Within GGA-PBEsol, Y$_{4}$SeTe$_{2}$ in R-3m, #166 (remark: without LO-TO splitting) is found to have a highest optical phonon frequency at Γ of 213 cm⁻¹.
Within GGA-PBEsol, Mn$_{7}$Ru in Im-3m, #229 (remark: without LO-TO splitting) is found to have a highest optical phonon frequency at Γ of 313 cm⁻¹.
Co3Ni in P4/mmm was studied in EAM (force field) (remark: without LO-TO splitting), where its highest optical phonon frequency at Γ equals 316 cm⁻¹.
La2Lu2Ge2O in I4/mmm was studied in SevenNet-0 (machine-learned potential) (remark: without LO-TO splitting), where its highest optical phonon frequency at Γ equals 268 cm⁻¹.
Within PET-OMat-S (machine-learned potential), Na$_{2}$SnCl$_{4}$ in Cmmm, #65 (remark: without LO-TO splitting) is found to have a highest optical phonon frequency at Γ of 193 cm⁻¹.
MnVO$_{4}$ in Cmmm, #65 was studied in PET-OMat-S (machine-learned potential) (remark: without LO-TO splitting), where its highest optical phonon frequency at Γ equals 672 cm⁻¹.
Within GGA-PBEsol, Ga$_{4}$AlAs$_{5}$ in I-4, #82 (+0.5% isotropic strain within the (001) plane) (remark: without LO-TO splitting) is found to have a highest optical phonon frequency at Γ of 343 cm⁻¹.
Within PET-OMat-S (machine-learned potential), Ag$_{4}$MnNiGe$_{2}$S$_{8}$ in Amm2, #38 (remark: without LO-TO splitting) is found to have a highest optical phonon frequency at Γ of 333 cm⁻¹.
MgZn2O3 in P3m1 was studied in GGA-PBEsol (remark: without LO-TO splitting), where its highest optical phonon frequency at Γ equals 582 cm⁻¹.
Within PET-MAD-S 1.6 (machine-learned potential), K$_{4}$Au$_{4}$SnGe in C2, #5 (remark: without LO-TO splitting) is found to have a highest optical phonon frequency at Γ of 167 cm⁻¹.
Within PET-MAD-S 1.6 (machine-learned potential), Ag$_{5}$Au$_{3}$ in P4/mmm, #123 (remark: without LO-TO splitting) is found to have a highest optical phonon frequency at Γ of 153 cm⁻¹.
Within MACE-MPA-0 (machine-learned potential), KNaZnO$_{2}$ in C2/m, #12 (remark: without LO-TO splitting) is found to have a highest optical phonon frequency at Γ of 486 cm⁻¹.
Co5Cu2Ag7 in P4/mmm was studied in MACE-MPA-0 (machine-learned potential) (remark: without LO-TO splitting), where its highest optical phonon frequency at Γ equals 192 cm⁻¹.
Within MACE-MPA-0 (machine-learned potential), TaMoO$_{5}$ in P4/nmm, #129 (remark: without LO-TO splitting) is found to have a highest optical phonon frequency at Γ of 947 cm⁻¹.
Within GGA-PBEsol, LiVOsSn in F-43m, #216 (remark: without LO-TO splitting) is found to have a highest optical phonon frequency at Γ of 434 cm⁻¹.
Within HSE, La$_{2}$MnPd$_{3}$P$_{4}$ in P-4m2, #115 (remark: not the ground state; doubtful; without LO-TO splitting) is found to have a highest optical phonon frequency at Γ of 306 cm⁻¹.